First-principles data

[r2SCAN meta-GGA] Ba₈PdAu₂N (Cmmm): density of states at the Fermi energy including spin-orbit interaction = 0.74 per eV per atom
[r2SCAN meta-GGA] CaFeIrGe₂ (I4̄m2): density of states at the Fermi energy including spin-orbit interaction = 0.38 per eV per atom
[r2SCAN meta-GGA] Ca5InSn4 (P4/mmm): density of states at the Fermi energy including spin-orbit interaction = 0.36 per eV per atom
[r²SCAN+rVV10] Ti₂AsTe₆ (C2/m): density of states at the Fermi energy including spin-orbit interaction = 0.33 per eV per atom